Compound & Space group & Case & Method & Remark & Result \\
\hline
(101)-oriented alpha-cristobalite SiO2 with 4.9 Q3 Si-OH surface sites per nm² & - & band of the torsion of OH bonded to Si (mixed with the Hf-C stretch of CH3 bonded to Hf; one mode per cell) at the reacting site after the step O-H* + Hf(MeCp)2Me(OMe) → O-Hf(MeCp)2Me* + MeOH, 1.6 nm² supercell & rev-vdW-DF2 & not checked against measurements; the product may have lower forms & surface-normal component of the infrared intensity per cell 0.6 km/mol \\
monoclinic HfO2 & P21/c & complex formed by the F interstitial and a Ba-on-Hf substitution, charge 0, spin 1/2, about C1 symmetry, nucleus: Ba with 1 F at 2.40 Å and 7 O at 2.41 to 2.70 Å, part of the defect, 2.43 Å from the atom with the most spin & DD-PBE0 on HSE06 geometries & a lower, rearranged state exists & ¹³⁷Ba nuclear quadrupole coupling constant 95.6 MHz; N↑ − N↓ in the atom's Voronoi cell 0.036 electrons \\